Calculated properties

Crystal; Space group; System; Theory; Theoretical E_gap [eV]; experiment
Ba2Cu2SSe2; C2/m; -; LC-ωPBE; 6.5; -
SnGe₃Si₆; I4̄m2; uniaxially strained by -2% along [110]; LAK; 0.7; -
ScIn₂AlN₄; Cmmm; ε = -3% along [001], all other strain components zero; HSE06; 2.3; -
zinc-blende ZnS; -; biaxially strained by -0.5% in the (111) plane; r²SCAN; 2.7; unstrained ZnS (zincblende, F-43m): band gap = 3.66 eV (300 K)